Relaxed structures from a DFT study of interstitial O near the interface of amorphous SiO2 on amorphous InGaZnO4

They can include metastable forms and reference structures, such as a clean host or a free molecule. Learned potentials proposed many of the starting structures, and made any amorphous part.

A periodic cell (Ga20In20O151Si35Zn20), relaxed in r2SCAN:
246
Lattice="11 0 0 0 11 0 0 0 26.3236" pbc="T T T"
Si 9.321 10.059 0.124
O 4.764 10.282 0.099
O 7.63 9.956 0.171
O 6.738 1.881 0.401
O 9.767 0.527 0.477
O 1.542 7.47 0.52
Zn 8.856 2.136 0.629
O 4.659 3.737 0.571
Zn 0.462 5.762 0.613
Ga 6.304 0.15 0.743
O 2.174 2.518 0.734
O 2.107 10.447 0.799
In 5.425 5.785 0.916
O 9.553 5.996 1.016
O 6.672 7.45 1.175
O 9.984 9.007 1.199
Ga 0.9 8.69 1.922
Zn 3.023 3.875 1.991
In 8.654 7.53 1.968
In 1.903 1.007 2.19
O 9.058 3.204 2.215
O 1.076 4.73 2.233
O 6.108 10.777 2.508
O 4.356 5.385 2.679
Zn 4.637 9.373 2.664
O 2.679 8.438 2.829
Ga 10.694 3.613 2.897
O 10.929 7.451 3.114
O 0.746 10.258 3.102
O 6.05 2.842 3.175
O 3.534 10.914 3.285
O 0.478 2.023 3.363
O 3.178 2.527 3.444
Zn 7.898 2.443 3.521
Zn 3.682 6.981 3.696
Ga 5.604 4.508 3.799
O 8.172 8.476 3.78
Zn 7.398 10.233 3.933
In 5.057 1.193 3.985
O 7.061 5.641 4.015
Zn 0.81 5.896 3.96
Ga 2.254 9.845 4.134
O 5.154 8.198 4.183
O 8.576 0.764 4.258
O 10.339 4.513 4.536
In 10.667 0.554 4.635
O 2.489 6.101 4.918
Zn 6.811 7.402 4.939
In 9.973 8.123 4.867
Ga 2.599 2.206 5.174
O 6.106 10.839 5.285
O 1.818 0.543 5.359
O 4.824 4.556 5.459
In 8.37 4.926 5.507
O 7.318 3.077 5.598
O 2.779 8.991 5.66
O 10.878 9.74 5.7
O 4.318 1.909 5.914
Zn 4.907 9.3 5.904
O 0.313 6.911 6.057
O 8.696 6.942 6.095
O 10.151 1.76 6.324
O 1.895 3.55 6.283
Zn 10.893 3.554 6.282
Ga 3.22 4.956 6.284
In 7.963 1.197 6.403
Ga 2.016 7.494 6.468
Ga 5.656 3.422 6.728
O 6.14 7.933 6.89
O 8.371 10.22 6.969
In 2.02 10.45 7.213
O 9.515 4.629 7.304
O 3.189 6.394 7.414
Ga 10.182 6.433 7.467
Zn 10.162 9.752 7.511
O 6.664 4.837 7.616
O 4.226 10.16 7.589
Ga 4.484 0.981 7.671
O 6.168 1.717 7.668
Ga 7.28 9.041 7.789
O 4.037 3.847 7.897
O 2.71 1.268 8.123
O 1.63 8.543 8.099
Zn 5.674 6.557 8.328
Zn 10.39 1.57 8.367
Ga 2.37 3.024 8.421
O 0.359 10.911 8.438
O 8.498 2.065 8.492
O 9.85 8.038 8.495
Ga 7.975 3.903 8.619
O 0.555 5.901 8.686
O 0.542 3.122 8.787
O 8.466 8.104 8.984
O 6.708 9.932 9.318
In 2.334 6.934 9.364
Ga 6.734 1.31 9.541
O 4.4 7.678 9.477
Ga 10.799 4.557 9.697
O 4.874 0.826 9.78
Zn 4.814 4.01 9.832
In 4.616 9.685 9.752
O 6.618 3.249 9.902
O 8.958 4.88 9.886
Zn 0.878 9.618 9.98
O 3.057 3.066 10.226
O 6.347 6.25 10.363
O 3.561 5.555 10.541
In 8.345 9.57 10.731
O 2.749 10.154 10.763
O 10.254 10.395 10.756
In 3.068 1.172 11.016
O 1.377 7.976 11.033
O 7.684 0.761 11.059
Ga 7.97 5.902 11.146
O 0.548 4.987 11.33
Ga 4.81 6.764 11.289
O 9.783 2.612 11.365
Zn 2.392 4.33 11.527
O 9.03 7.3 11.651
Ga 10.52 0.945 11.757
In 7.741 2.808 11.786
O 1.22 1.634 11.979
O 4.715 8.533 12.014
O 5.683 2.587 12.339
In 0.129 6.919 12.341
O 7.562 4.76 12.545
Zn 10.617 3.851 12.64
O 7.48 9.417 12.603
In 2.659 8.954 12.726
O 3.583 1.172 13.074
O 4.555 5.775 13.063
O 9.872 0.078 13.316
Zn 7.858 0.282 13.251
O 2.164 6.901 13.384
Si 5.106 1.586 13.521
O 2.447 4.205 13.452
Zn 8.487 7.958 13.49
Ga 5.726 9.241 13.487
O 5.915 0.163 13.579
O 10.238 5.513 13.65
O 10.378 8.433 13.656
O 1.327 10.211 13.723
O 8.184 2.137 13.909
In 5.943 4.269 13.893
Si 3.105 5.663 13.888
In 1.861 2.045 14.001
Si 10.783 9.938 14.092
O 10.818 2.686 14.159
O 6.677 7.881 14.418
O 4.053 9.256 14.488
O 5.131 2.559 14.785
Si 9.387 2.557 14.934
Si 9.722 5.464 15.182
O 8.644 6.68 15.405
O 9.01 4.046 15.482
O 6.311 5.4 15.5
O 3.401 5.679 15.478
Si 6.998 6.81 15.617
O 10.319 10.087 15.647
O 2.107 2.081 15.972
O 10.994 5.655 16.146
Si 4.035 9.736 16.058
O 9.6 1.572 16.192
O 5.357 10.641 16.254
O 2.722 10.568 16.479
Si 9.451 0.024 16.635
O 7.864 10.713 16.567
Si 3.583 5.144 17.003
Si 2.469 1.052 17.129
O 4.412 3.781 17.054
O 6.636 7.457 17.051
O 4.196 8.501 17.078
Si 6.478 0.202 17.257
O 6.32 1.81 17.384
O 2.086 4.952 17.619
Si 0.563 5.495 17.636
Si 4.974 2.558 17.921
Si 5.233 7.543 17.864
O 3.795 1.453 17.99
O 4.428 6.153 17.956
O 9.965 10.771 18.14
O 1.277 0.999 18.218
O 0.545 6.984 18.286
O 10.595 4.525 18.506
O 6.358 10.586 18.755
Si 10.932 0.715 19.032
O 10.063 2.054 19.313
O 5.687 8.107 19.325
O 5.363 3.112 19.403
O 2.573 8.096 19.624
Si 1.126 7.369 19.729
Si 10.346 3.562 19.78
Si 5.81 9.626 19.92
O 0.304 0.011 20.43
O 3.127 4.018 20.43
O 4.289 9.967 20.383
O 0.129 8.38 20.506
O 1.317 6.015 20.582
O 0.664 3.495 20.705
Si 4.71 3.854 20.66
O 9.124 4.113 20.72
O 5.273 5.363 20.869
Si 3.297 8.806 20.897
Si 1.778 4.567 21.099
Si 0.58 9.711 21.328
O 6.689 9.767 21.265
O 4.038 7.642 21.766
O 2.137 9.534 21.754
O 4.971 3.006 22.013
Si 5.021 6.399 22.083
Si 8.829 3.946 22.301
O 6.487 6.956 22.434
O 7.549 3.002 22.544
O 1.942 4.71 22.696
O 10.778 9.848 22.702
Si 6.71 10.342 22.798
O 6.044 0.816 22.883
O 8.905 8.019 22.876
Si 6.104 2.415 22.994
O 10.165 3.406 23.03
O 8.534 5.385 23.06
O 8.286 10.575 23.144
Si 7.852 6.865 23.246
O 4.397 5.55 23.346
Si 9.416 9.468 23.432
Si 2.941 5.053 23.902
O 6.035 9.346 23.857
O 5.776 2.879 24.516
Si 10.588 3.416 24.599
O 2.383 6.34 24.732
O 0.763 2.331 24.83
O 2.987 3.692 24.795
O 7.573 6.91 24.855
O 9.72 9.417 25.012
O 3.033 0.924 25.136
O 2.853 9.076 25.09
O 10.925 4.91 25.192
Si 2.273 2.363 25.439
O 9.159 3.146 25.358
In 8.723 5.252 25.641
Si 2.757 7.567 25.724
In 6.194 8.443 25.662
Si 3.171 10.471 25.905
Si 5.96 3.196 26.089
O 4.309 7.275 26.223
O 6.895 4.532 26.314

A periodic cell (Ga20In20O151Si35Zn20), relaxed in r2SCAN:
246
Lattice="11 0 0 0 11 0 0 0 26.3236" pbc="T T T"
O 6.879 4.536 -0.002
Si 9.31 10.068 0.118
O 4.737 10.281 0.088
O 7.618 9.963 0.174
O 6.717 1.882 0.398
O 9.759 0.538 0.46
O 1.534 7.467 0.524
Zn 8.83 2.136 0.609
O 4.64 3.745 0.565
Zn 0.45 5.769 0.584
Ga 6.276 0.149 0.732
O 2.154 2.506 0.726
O 2.075 10.432 0.804
In 5.41 5.79 0.936
O 9.546 6.005 1.008
O 6.662 7.452 1.16
O 9.984 9.021 1.19
In 8.645 7.544 1.949
Ga 0.888 8.706 1.916
Zn 2.993 3.873 1.972
In 1.875 1.001 2.191
O 9.025 3.211 2.195
O 1.049 4.726 2.202
O 6.063 10.781 2.494
O 4.289 5.392 2.67
Zn 4.606 9.373 2.669
O 2.659 8.447 2.831
Ga 10.672 3.604 2.861
O 10.904 7.473 3.113
O 0.711 10.246 3.14
O 5.996 2.839 3.151
O 0.434 2.01 3.333
O 3.496 10.916 3.29
O 3.137 2.527 3.433
Zn 7.846 2.44 3.479
Zn 3.633 6.982 3.721
O 8.146 8.524 3.726
Ga 5.539 4.5 3.781
O 7.006 5.62 3.91
Zn 0.777 5.906 3.905
Zn 7.36 10.257 3.917
In 5.017 1.197 3.979
Ga 2.234 9.844 4.149
O 5.117 8.194 4.191
O 8.543 0.788 4.257
O 10.339 4.517 4.498
In 10.64 0.578 4.654
In 9.937 8.187 4.844
O 2.395 6.144 4.93
Zn 6.793 7.378 4.88
Ga 2.572 2.215 5.171
O 6.07 10.855 5.269
O 1.782 0.556 5.373
O 4.76 4.604 5.445
In 8.368 4.903 5.371
O 7.264 3.111 5.565
O 2.7 8.999 5.692
O 10.728 9.801 5.795
O 4.293 1.931 5.905
O 8.601 6.914 5.899
Zn 4.919 9.28 5.919
O 0.189 6.998 6.125
O 1.859 3.564 6.245
O 10.116 1.807 6.32
Zn 10.873 3.596 6.28
Ga 3.141 4.987 6.272
In 7.926 1.229 6.38
Ga 1.894 7.544 6.526
Ga 5.606 3.474 6.713
O 6.115 7.876 6.868
O 8.224 10.284 7.099
In 1.995 10.493 7.245
O 9.442 4.665 7.255
O 2.995 6.376 7.449
Ga 10.003 6.478 7.46
Ga 4.506 0.953 7.643
O 6.146 1.781 7.632
O 6.599 4.869 7.629
Zn 10.062 9.969 7.625
O 4.239 10.139 7.579
Ga 7.352 8.852 7.795
O 4.004 3.91 7.895
O 2.752 1.287 8.132
O 1.598 8.624 8.166
Zn 5.632 6.551 8.341
Zn 10.384 1.7 8.387
O 8.482 2.151 8.445
O 8.819 7.693 8.381
O 0.37 0.058 8.486
Ga 2.408 3.035 8.467
Ga 7.952 3.972 8.586
O 0.578 3.264 8.764
O 0.321 6.148 8.78
O 9.607 8.708 9.127
In 2.27 6.962 9.404
Ga 6.749 1.456 9.472
O 4.353 7.62 9.474
O 6.792 9.314 9.476
O 4.979 0.734 9.719
Ga 10.775 4.661 9.697
In 4.706 9.616 9.747
Zn 4.833 4.109 9.837
O 6.615 3.299 9.919
O 8.934 4.844 9.911
Zn 0.899 9.652 9.997
O 3.141 3.033 10.25
O 6.286 6.122 10.395
O 3.482 5.555 10.576
In 8.434 9.657 10.786
O 2.828 10.14 10.765
O 7.691 0.726 10.869
O 10.386 10.438 10.917
In 3.172 1.14 11.036
O 1.395 8.003 11.082
Ga 7.932 5.837 11.183
O 0.554 4.99 11.335
Ga 4.779 6.737 11.301
O 9.809 2.566 11.427
Zn 2.371 4.261 11.54
O 8.995 7.242 11.664
In 7.769 2.69 11.81
Ga 10.638 0.966 11.883
O 1.325 1.696 12.017
O 4.761 8.509 12.018
O 5.727 2.5 12.345
In 0.133 6.922 12.345
O 7.6 4.661 12.569
Zn 10.601 3.864 12.65
In 2.699 8.942 12.732
O 7.575 9.472 12.688
O 3.634 1.104 13.11
O 4.582 5.746 13.07
O 9.945 0.098 13.441
O 2.195 6.886 13.397
O 2.477 4.192 13.471
Zn 8.509 7.922 13.487
Ga 5.778 9.216 13.486
Zn 7.944 0.212 13.569
Si 5.149 1.54 13.552
O 5.977 0.135 13.662
O 10.254 5.513 13.664
O 10.394 8.42 13.673
O 1.374 10.171 13.76
In 5.973 4.242 13.894
Si 3.133 5.652 13.899
In 1.943 2.084 14.035
O 8.229 2.111 13.978
Si 10.838 9.903 14.149
O 10.871 2.692 14.167
O 6.699 7.818 14.391
O 4.104 9.232 14.494
O 5.144 2.549 14.79
Si 9.461 2.546 14.971
Si 9.758 5.459 15.202
O 8.669 6.66 15.433
O 9.076 4.03 15.526
O 6.347 5.359 15.514
O 3.436 5.663 15.488
Si 7.022 6.777 15.616
O 10.375 10.025 15.713
O 2.124 2.075 16.012
O 0.043 5.672 16.144
Si 4.068 9.714 16.062
O 9.699 1.545 16.215
O 5.392 10.612 16.28
O 2.759 10.558 16.474
O 7.904 10.738 16.527
Si 9.505 0.002 16.661
Si 3.61 5.131 17.015
O 6.65 7.452 17.035
Si 2.493 1.027 17.149
O 4.421 3.757 17.068
O 4.208 8.481 17.087
Si 6.518 0.192 17.26
O 6.339 1.797 17.396
O 2.112 4.96 17.636
Si 0.592 5.509 17.64
Si 4.99 2.54 17.938
Si 5.257 7.529 17.865
O 3.817 1.428 18.015
O 4.466 6.133 17.966
O 1.298 0.94 18.234
O 9.959 10.758 18.185
O 0.566 6.998 18.288
O 10.611 4.541 18.501
O 6.433 10.565 18.755
Si 10.944 0.709 19.052
O 10.091 2.065 19.294
O 5.721 8.097 19.321
O 5.378 3.102 19.417
O 2.595 8.108 19.619
Si 1.147 7.384 19.73
Si 10.357 3.573 19.768
Si 5.849 9.615 19.914
O 3.132 4.021 20.422
O 4.326 9.967 20.363
O 0.299 0.035 20.47
O 0.155 8.399 20.507
O 1.336 6.03 20.583
O 0.667 3.511 20.702
Si 4.712 3.852 20.665
O 9.124 4.111 20.7
O 5.278 5.359 20.879
Si 3.323 8.819 20.888
Si 1.787 4.577 21.095
Si 0.604 9.723 21.343
O 6.714 9.761 21.268
O 2.169 9.561 21.743
O 4.047 7.649 21.763
O 4.956 3.002 22.02
Si 5.022 6.401 22.087
Si 8.823 3.953 22.281
O 6.486 6.963 22.436
O 7.537 3.018 22.527
O 1.946 4.713 22.691
O 10.81 9.83 22.725
Si 6.733 10.35 22.795
O 6.06 0.821 22.877
O 8.908 8.026 22.865
Si 6.102 2.42 22.992
O 10.154 3.404 23.014
O 8.537 5.393 23.034
O 8.311 10.587 23.129
Si 7.858 6.87 23.236
O 4.393 5.557 23.352
Si 9.428 9.468 23.428
Si 2.939 5.047 23.904
O 6.059 9.358 23.859
O 5.774 2.884 24.514
Si 10.568 3.418 24.584
O 2.373 6.324 24.743
O 0.741 2.334 24.822
O 2.977 3.677 24.787
O 7.579 6.91 24.845
O 9.705 9.414 25.012
O 2.997 0.909 25.132
O 2.829 9.067 25.088
O 10.903 4.912 25.175
O 9.137 3.15 25.34
Si 2.25 2.356 25.431
In 8.705 5.251 25.643
Si 2.747 7.559 25.726
In 6.189 8.438 25.654
Si 3.142 10.461 25.905
Si 5.944 3.203 26.089
O 4.301 7.276 26.22

A periodic cell (Ga20In20O151Si35Zn20), relaxed in r2SCAN:
246
Lattice="11 0 0 0 11 0 0 0 26.3236" pbc="T T T"
O 4.771 10.294 0.023
Si 9.33 10.073 0.111
O 7.638 9.967 0.173
O 9.782 0.544 0.442
O 6.733 1.886 0.405
O 1.548 7.475 0.515
Zn 8.848 2.138 0.603
O 4.65 3.746 0.567
Zn 0.455 5.775 0.583
Ga 6.287 0.15 0.724
O 2.163 2.504 0.716
O 2.129 10.438 0.799
In 5.408 5.797 0.929
O 9.55 6.017 0.988
O 6.651 7.465 1.146
O 10.005 9.025 1.179
In 8.64 7.558 1.909
Ga 0.91 8.697 1.915
Zn 2.99 3.876 1.967
In 1.893 0.996 2.186
O 9.038 3.217 2.183
O 1.056 4.724 2.191
O 6.043 10.764 2.48
O 4.287 5.4 2.664
Zn 4.606 9.362 2.708
O 2.699 8.444 2.837
Ga 10.684 3.599 2.859
O 5.992 2.827 3.145
O 10.944 7.462 3.095
O 0.732 10.24 3.122
O 0.45 2.006 3.328
O 3.502 10.915 3.324
O 3.132 2.527 3.425
Zn 7.852 2.471 3.477
Zn 3.65 6.978 3.749
O 8.162 8.543 3.671
Ga 5.54 4.495 3.763
O 7.002 5.612 3.877
Zn 0.787 5.892 3.91
Zn 7.388 10.273 3.86
In 5.022 1.195 3.991
O 8.553 0.801 4.22
Ga 2.232 9.838 4.16
O 5.13 8.199 4.255
O 10.351 4.514 4.49
In 10.636 0.583 4.648
In 9.946 8.159 4.809
O 2.405 6.125 4.939
Zn 6.824 7.388 4.857
Ga 2.536 2.205 5.151
O 6.139 10.874 5.265
O 1.751 0.544 5.383
O 4.751 4.572 5.424
In 8.382 4.925 5.352
O 7.286 3.12 5.547
O 2.643 8.988 5.706
O 8.561 6.939 5.827
O 10.642 9.806 5.764
O 4.244 1.895 5.894
Zn 5.021 9.293 5.968
O 0.181 6.965 6.113
In 7.912 1.202 6.342
O 10.112 1.831 6.299
O 1.849 3.552 6.258
Zn 10.855 3.63 6.313
Ga 3.151 4.968 6.285
Ga 1.887 7.505 6.514
Ga 5.613 3.475 6.693
O 6.192 7.92 6.95
In 1.96 10.459 7.247
O 9.431 4.741 7.251
O 3.043 6.387 7.441
O 8.194 10.422 7.361
Ga 10.014 6.571 7.527
Ga 4.468 0.959 7.631
O 6.109 1.8 7.579
O 6.583 4.871 7.604
Zn 10.042 9.762 7.632
O 4.221 10.135 7.558
O 3.982 3.89 7.877
Ga 7.51 8.798 7.887
O 2.708 1.252 8.167
O 1.554 8.584 8.181
Zn 10.351 1.618 8.325
Zn 5.631 6.573 8.323
O 9.198 8.064 8.268
O 8.46 2.147 8.408
Ga 2.369 3.021 8.432
Ga 7.955 3.962 8.514
O 0.295 10.945 8.482
O 0.535 3.205 8.747
O 0.381 6.082 8.775
Ga 6.762 1.469 9.38
In 2.288 6.941 9.403
O 4.356 7.627 9.5
O 6.827 9.18 9.572
O 4.989 0.725 9.665
Ga 10.778 4.625 9.696
In 4.737 9.619 9.702
Zn 4.831 4.119 9.809
O 6.601 3.287 9.889
O 8.925 4.732 9.879
Zn 0.887 9.612 10.015
O 3.123 3.037 10.219
O 6.263 6.049 10.348
O 3.494 5.56 10.598
O 2.845 10.13 10.741
O 7.605 0.741 10.843
O 10.274 10.332 10.881
In 3.132 1.136 10.964
In 8.271 9.746 10.96
Ga 7.922 5.761 11.111
O 1.468 7.998 11.113
O 9.579 6.879 11.155
O 0.571 4.913 11.347
Ga 4.807 6.749 11.293
O 9.758 2.508 11.439
Zn 2.396 4.244 11.54
O 8.391 7.596 11.727
Ga 10.581 0.9 11.839
In 7.727 2.669 11.775
O 1.272 1.608 11.971
O 4.817 8.516 12.051
O 5.716 2.563 12.363
In 0.323 6.857 12.45
Zn 10.505 3.865 12.62
O 7.663 4.659 12.554
In 2.749 8.972 12.705
O 3.595 1.169 13.044
O 7.582 9.603 12.959
O 4.628 5.743 13.079
O 9.945 0.103 13.441
O 2.265 6.89 13.444
Si 5.09 1.598 13.546
O 2.501 4.194 13.473
O 10.401 8.413 13.624
Ga 5.767 9.25 13.561
O 5.895 0.2 13.702
O 10.223 5.532 13.676
Zn 8.515 8.026 13.721
O 1.384 10.147 13.75
Zn 7.885 0.293 13.866
In 6.017 4.247 13.891
Si 3.191 5.63 13.914
In 1.9 2.081 13.988
O 8.221 2.172 14.044
Si 10.844 9.9 14.12
O 10.868 2.749 14.163
O 6.649 7.812 14.481
O 4.085 9.236 14.515
O 5.08 2.602 14.785
Si 9.485 2.589 15.001
Si 9.771 5.484 15.225
O 6.399 5.31 15.544
O 3.482 5.649 15.505
O 8.673 6.687 15.464
O 9.111 4.058 15.596
Si 7.013 6.75 15.668
O 10.364 10.002 15.69
O 2.124 2.021 15.968
O 0.067 5.724 16.142
Si 4.062 9.691 16.089
O 9.754 1.549 16.209
O 5.395 10.583 16.294
O 7.91 10.785 16.444
O 2.753 10.518 16.518
Si 9.525 0.007 16.638
Si 3.616 5.117 17.034
Si 2.484 1.011 17.139
O 4.426 3.746 17.095
O 6.665 7.389 17.106
O 4.229 8.447 17.094
Si 6.528 0.184 17.248
O 6.331 1.782 17.399
O 2.109 4.943 17.627
Si 0.603 5.526 17.641
Si 5.258 7.502 17.906
O 3.804 1.416 18.011
Si 4.984 2.522 17.954
O 4.452 6.114 18.006
O 1.279 0.944 18.217
O 9.938 10.764 18.17
O 0.602 7.013 18.29
O 10.604 4.566 18.489
O 6.497 10.528 18.73
Si 10.928 0.718 19.041
O 10.084 2.08 19.276
O 5.383 3.074 19.434
O 5.722 8.089 19.352
O 2.627 8.135 19.613
Si 1.188 7.396 19.73
Si 10.349 3.59 19.755
Si 5.884 9.617 19.913
O 3.132 3.982 20.417
O 4.364 9.994 20.354
O 0.276 0.038 20.456
O 0.19 8.4 20.511
O 1.39 6.036 20.568
O 0.661 3.529 20.684
Si 4.713 3.842 20.671
O 9.12 4.122 20.691
O 5.253 5.363 20.867
Si 3.351 8.852 20.881
Si 1.799 4.572 21.086
Si 0.62 9.737 21.335
O 6.755 9.777 21.255
O 2.193 9.609 21.718
O 4.063 7.677 21.763
O 4.963 3.011 22.035
Si 5.023 6.412 22.076
Si 8.83 3.965 22.276
O 6.497 6.955 22.411
O 7.543 3.033 22.527
O 1.953 4.707 22.681
O 10.834 9.828 22.722
Si 6.765 10.361 22.786
O 6.081 0.827 22.87
O 8.912 8.039 22.853
Si 6.114 2.426 22.998
O 10.162 3.413 23.002
O 8.552 5.407 23.028
O 8.342 10.607 23.119
Si 7.863 6.882 23.227
O 4.393 5.572 23.342
Si 9.446 9.475 23.421
O 6.097 9.352 23.833
Si 2.94 5.057 23.896
O 5.787 2.88 24.521
Si 10.577 3.425 24.574
O 2.367 6.34 24.721
O 0.752 2.342 24.806
O 2.985 3.693 24.785
O 7.579 6.918 24.834
O 9.718 9.414 25.003
O 3.006 0.92 25.109
O 2.837 9.077 25.068
O 10.911 4.917 25.168
O 9.144 3.152 25.328
Si 2.259 2.363 25.421
In 8.709 5.254 25.628
In 6.187 8.451 25.642
Si 2.753 7.57 25.709
Si 3.167 10.472 25.88
Si 5.956 3.205 26.096
O 4.306 7.277 26.193
O 6.886 4.543 26.321

A periodic cell (Ga20In20O151Si35Zn20), relaxed in r2SCAN:
246
Lattice="11 0 0 0 11 0 0 0 26.3236" pbc="T T T"
O 4.779 10.254 0.04
Si 9.324 10.031 0.131
O 7.633 9.917 0.188
O 6.742 1.845 0.379
O 9.77 0.504 0.463
O 1.542 7.437 0.5
Zn 8.854 2.109 0.616
O 4.662 3.69 0.562
Zn 0.442 5.741 0.62
Ga 6.298 0.116 0.74
O 2.178 2.464 0.734
O 2.13 10.406 0.793
In 5.396 5.745 0.908
O 9.531 5.987 0.99
O 6.606 7.435 1.153
O 9.999 8.98 1.194
In 8.596 7.528 1.883
Ga 0.921 8.646 1.912
Zn 2.995 3.831 1.988
In 1.905 0.947 2.198
O 9.047 3.181 2.202
O 1.058 4.669 2.206
O 6.081 10.732 2.498
O 4.303 5.341 2.662
Zn 4.654 9.313 2.703
O 2.738 8.389 2.809
Ga 10.697 3.539 2.884
O 10.993 7.387 3.082
O 0.759 10.182 3.114
O 6.014 2.768 3.165
O 0.452 1.94 3.334
O 3.532 10.869 3.31
Zn 7.87 2.416 3.494
O 3.14 2.491 3.451
Zn 3.673 6.927 3.736
O 8.167 8.504 3.657
Ga 5.569 4.445 3.757
O 7.035 5.557 3.858
Zn 0.804 5.82 3.939
Zn 7.425 10.245 3.895
In 5.042 1.141 4.019
Ga 2.266 9.773 4.126
O 5.154 8.142 4.246
O 8.57 0.78 4.274
O 10.394 4.427 4.536
In 10.654 0.552 4.693
Zn 6.843 7.335 4.839
In 9.963 8.079 4.766
O 2.44 6.061 4.938
Ga 2.56 2.163 5.176
In 8.435 4.88 5.329
O 6.158 10.822 5.286
O 1.777 0.501 5.371
O 4.793 4.525 5.425
O 7.318 3.104 5.588
O 2.7 8.93 5.673
O 10.624 9.735 5.699
O 8.573 6.89 5.803
O 4.263 1.84 5.917
Zn 5.046 9.258 5.958
O 0.203 6.905 6.102
O 1.864 3.493 6.322
Ga 3.194 4.913 6.288
In 7.977 1.211 6.421
O 10.123 1.74 6.401
Zn 10.842 3.527 6.452
Ga 1.924 7.442 6.484
Ga 5.676 3.479 6.722
O 6.211 7.902 6.945
In 2.069 10.413 7.199
O 9.415 4.705 7.275
O 3.08 6.331 7.436
O 8.226 10.426 7.444
Ga 10.043 6.516 7.533
O 6.165 1.817 7.63
Zn 10.072 9.695 7.561
O 4.265 10.135 7.559
Ga 4.527 0.964 7.661
O 6.57 4.883 7.681
O 4.015 3.848 7.861
Ga 7.534 8.775 7.87
O 1.618 8.503 8.113
O 2.757 1.225 8.23
O 9.215 8.019 8.246
Zn 5.621 6.603 8.346
O 0.382 10.836 8.327
Ga 2.361 3.006 8.394
Zn 10.361 1.479 8.616
O 8.494 2.198 8.552
Ga 7.976 4.029 8.59
O 0.524 3.163 8.812
O 0.378 5.999 8.782
In 2.264 6.866 9.386
Ga 6.816 1.508 9.482
O 4.304 7.645 9.494
O 6.812 9.133 9.552
O 5.058 0.719 9.694
In 4.732 9.622 9.708
Zn 4.829 4.145 9.762
Ga 10.751 4.571 9.797
Zn 1.01 9.576 9.818
O 8.917 4.972 9.902
O 6.612 3.338 9.968
O 3.135 3.077 10.184
O 6.268 6.196 10.384
O 10.466 0.549 10.576
O 3.515 5.546 10.59
O 2.793 10.16 10.636
O 10.284 10.096 10.672
In 3.099 1.157 10.852
In 8.254 9.682 10.896
O 7.659 0.787 10.992
O 1.426 8.028 11.034
Ga 7.907 5.939 11.173
Ga 4.757 6.807 11.28
O 0.603 5.127 11.352
O 9.892 2.942 11.502
Zn 2.368 4.245 11.536
O 8.945 7.39 11.631
In 7.838 2.844 11.799
O 4.761 8.589 12.024
O 1.522 2.015 12.141
Ga 10.764 1.432 12.212
In 0.129 7.059 12.307
O 5.832 2.54 12.474
O 7.522 4.793 12.572
In 2.717 9.083 12.665
O 3.731 0.802 12.825
Zn 10.801 4.097 12.826
O 7.518 9.522 12.822
O 4.509 5.843 13.081
O 9.919 0.115 13.259
O 2.161 7.068 13.436
Zn 7.917 0.325 13.505
Si 5.068 1.466 13.456
O 2.345 4.386 13.504
Zn 8.473 7.934 13.531
Ga 5.742 9.245 13.561
O 10.237 5.701 13.697
O 10.346 8.489 13.66
O 1.339 10.251 13.666
In 5.814 4.273 13.792
O 5.993 0.202 13.864
Si 3.067 5.817 13.92
O 8.234 2.189 13.967
In 2.305 2.261 14.106
O 10.865 2.602 14.075
Si 10.812 9.983 14.068
O 6.617 7.73 14.344
O 4.502 2.559 14.536
O 4.076 9.26 14.523
Si 9.475 2.592 14.953
Si 9.75 5.561 15.231
O 9.169 4.084 15.501
O 6.347 5.243 15.461
O 3.41 5.763 15.508
O 8.6 6.688 15.479
Si 6.939 6.706 15.58
O 10.343 10.145 15.625
O 1.938 2.061 16.051
Si 4.013 9.703 16.098
O 9.655 1.615 16.22
O 0.025 5.78 16.178
O 5.365 10.529 16.379
O 2.724 10.587 16.478
O 7.885 10.773 16.533
Si 9.482 0.061 16.634
O 4.389 3.779 16.988
Si 3.566 5.155 17.011
O 6.524 7.388 16.978
O 4.083 8.44 17.094
Si 2.43 1.042 17.172
Si 6.5 0.208 17.271
O 6.27 1.818 17.291
O 2.072 4.932 17.615
Si 0.571 5.531 17.664
Si 4.952 2.575 17.891
Si 5.174 7.526 17.861
O 3.774 1.475 17.988
O 4.404 6.118 18.015
O 9.96 10.771 18.142
O 1.3 0.925 18.318
O 0.591 7.004 18.338
O 10.577 4.554 18.498
O 6.451 10.658 18.799
Si 10.909 0.7 19.071
O 10.059 2.064 19.292
O 5.711 8.15 19.266
O 5.382 3.149 19.35
O 2.621 8.121 19.653
Si 10.338 3.574 19.764
Si 1.188 7.372 19.776
Si 5.861 9.648 19.909
O 3.134 3.947 20.41
O 4.344 9.998 20.378
O 0.21 0.002 20.488
Si 4.723 3.853 20.634
O 1.403 6.005 20.596
O 0.187 8.364 20.566
O 0.664 3.498 20.672
O 9.127 4.118 20.717
O 5.227 5.382 20.848
Si 3.342 8.853 20.914
Si 1.804 4.53 21.09
O 6.741 9.731 21.255
Si 0.602 9.717 21.37
O 2.18 9.614 21.741
O 4.073 7.685 21.789
O 5.021 2.997 21.972
Si 5.016 6.402 22.085
Si 8.848 3.938 22.302
O 6.499 6.915 22.423
O 7.578 2.985 22.544
O 1.956 4.638 22.686
O 6.077 0.797 22.844
O 10.831 9.803 22.763
Si 6.755 10.326 22.782
O 8.911 8.004 22.865
Si 6.13 2.395 22.975
O 10.189 3.396 23.017
O 8.55 5.371 23.068
O 8.33 10.567 23.125
Si 7.86 6.852 23.248
O 4.385 5.539 23.333
Si 9.436 9.441 23.442
O 6.079 9.327 23.833
Si 2.934 5.025 23.897
O 5.776 2.846 24.495
Si 10.595 3.391 24.593
O 2.351 6.323 24.686
O 0.768 2.306 24.823
O 2.987 3.675 24.807
O 7.573 6.898 24.852
O 9.705 9.375 25.022
O 3.03 0.895 25.119
O 2.846 9.049 25.066
O 10.924 4.881 25.193
O 9.159 3.111 25.335
Si 2.276 2.334 25.439
In 8.715 5.216 25.622
In 6.162 8.424 25.643
Si 2.744 7.536 25.692
Si 3.176 10.441 25.885
Si 5.96 3.161 26.072
O 4.295 7.223 26.169
O 6.884 4.506 26.291
